Calculated properties

- hexagonal Ag2O, -2% uniaxial strain along [11-20]: DFT-r2SCAN density of states at the Fermi level 0.635 states/eV per atom, mean Fermi velocity 3.712 10⁵ m/s, energy relative to the unstrained cell 0.923 meV/atom, uniaxial stress, positive in tension -1.056 GPa
- Sn2GeSiO8 [Pm]: DFT-PBE shortest distance from Si to its first shell of neighbours 1.772 Å, longest distance from Si to its first shell of neighbours 1.923 Å
- Li3In [Fm-3m], on the lattice of Li3Hg: PET-OMat-S (machine-learned potential) shear modulus (Hill average) 15.65 GPa, Young's modulus (Hill average) 39.88 GPa, elastic constant C11 39.23 GPa, elastic constant C12 24.49 GPa, elastic constant C44 25.78 GPa, Poisson's ratio (Hill average) 0.274
- trigonal SnSiGe2 [P3m1], +1.6% biaxial strain in the (0001) plane: DFT-PBE strain normal to the (0001) plane -0.707 %